DFT results

With HSE, we obtain for cubic bismuth zirconate (Fd-3m, cubic) a magnetization M of 0.00 μB/atom. With r²SCAN, we obtain for monoclinic CuAlTeS (Cc, monoclinic) a magnetization M of 0.00 μB/atom. Calculations on cubic VRuBe4 (F-43m, cubic) with r²SCAN yield a magnetization M of 0.00 μB/atom. Calculations on triclinic Ba2B10O17 (P-1, triclinic) with r²SCAN yield a magnetization M of 0.00 μB/atom. With r²SCAN, we obtain for α-ferric fluoride a magnetization M of 0.00 μB/atom. With GGA-PBEsol, we obtain for orthorhombic Cr3B4 (Immm, orthorhombic) a magnetization M of 0.00 μB/atom. With HSE, we obtain for monoclinic Ni5O6 (C2/m, monoclinic) a magnetization M of 0.00 μB/atom. Calculations on LaMg3Ni (P21/m) with r²SCAN yield a magnetization M of 0.00 μB/atom.